wurtzite ZnO with Mg on 66.7% of the cation sites, (0001) film at -1% biaxial strain, one quasi-random Mg32Zn16O48 cell by r2SCAN+rVV10 → mean Bader charge of Mg 1.73 e, mean Bader charge of Zn 1.26 e, mean Bader charge of O -1.58 e
polar o-HfO2 with 3.12% of the cations replaced by Mg and 1.56% of the O sites left vacant as compensation, epitaxially strained to the (001) plane of the polar phase at -1% biaxial strain, in its own lowest-energy orientation, single Hf31MgO63 SQS by r2SCAN+rVV10 → mean Bader charge of Mg 1.77 e, mean Bader charge of Hf 2.73 e, mean Bader charge of O -1.37 e
polar o-Hf0.5Zr0.5O2 with 3.12% of the cations replaced by Mg and 1.56% of the O sites left vacant as compensation, (001) film, equibiaxial strain -1%, one SQS realization, cell contents Zr16Hf15MgO63 by r2SCAN+rVV10 → mean Bader charge of Mg 1.77 e, mean Bader charge of Hf 2.72 e, mean Bader charge of Zr 2.69 e, mean Bader charge of O -1.36 e